Computed values

- MgZrBi in P4/nmm, (001) surface: r²SCAN γ_surf 0.51 J m⁻²
- half-Heusler NiTiSb (331) surface: r2SCAN+rVV10 γ_surf 1.46 J m⁻²
- orthorhombic Ti3HfN (211) surface in No. 31: r²SCAN γ_surf 2.22 J m⁻²
- tetragonal ZrYGe (001) surface in No. 139: r²SCAN γ_surf 0.89 J m⁻²
- monoclinic TlAu2Sb2 (40-1) surface in No. 12: r2SCAN+rVV10 γ_surf 0.50 J m⁻²
- trigonal Ga4Ru3Mn2 (0001) surface in No. 164: r²SCAN γ_surf 1.36 J m⁻²
- cubic Sn2La2O7 (110) surface in No. 227: r²SCAN γ_surf 1.86 J m⁻²
- trigonal Cu2SrGeS4 (0001) surface in No. 154: r²SCAN γ_surf 0.58 J m⁻²
- Zn2SiSe4 in I-42m, (211) surface: r²SCAN γ_surf 0.44 J m⁻²
- hexagonal Ti4SiN2 (10-11) surface in No. 194: r²SCAN γ_surf 1.86 J m⁻²
- tetragonal Sn2Zr3 (221) surface in No. 127: r²SCAN γ_surf 1.46 J m⁻²
- ScIr7 in Fm-3m, (331) surface: r²SCAN γ_surf 2.75 J m⁻²
- monoclinic Al15Cu16BiSe16S16 (011) surface in No. 5: r²SCAN γ_surf 0.48 J m⁻²
- monoclinic Gd3B2O6F3 (100) surface in No. 15: r²SCAN γ_surf 0.84 J m⁻²
- orthorhombic BeGd2SrO5 (120) surface in No. 62: r²SCAN γ_surf 1.08 J m⁻²
- orthorhombic PdNbB (010) surface in No. 63: r²SCAN γ_surf 2.04 J m⁻²
- tetragonal InHfRh2 (100) surface in No. 139: r²SCAN γ_surf 1.89 J m⁻²
- Mg2Ir5B2As in P4/mbm, (110) surface: r²SCAN γ_surf 1.12 J m⁻²
- anti-CdI2-type Ti2O (01-12) surface: GGA-PBEsol γ_surf 2.02 J m⁻²
- BaPd3Au2 in Cmmm, (201) surface: r²SCAN γ_surf 1.10 J m⁻²
- monoclinic Pd6B (13-3) surface in No. 15: r²SCAN γ_surf 1.64 J m⁻²
- tetragonal Cu3Ti (104) surface in No. 129: r²SCAN γ_surf 1.82 J m⁻²
- tetragonal CuCo14 (101) surface in No. 136: r²SCAN γ_surf 2.33 J m⁻²
- rhombohedral Au3K3Sb2 (0001) surface in No. 166: r2SCAN+rVV10 (remark: may be polar) γ_surf 0.43 J m⁻²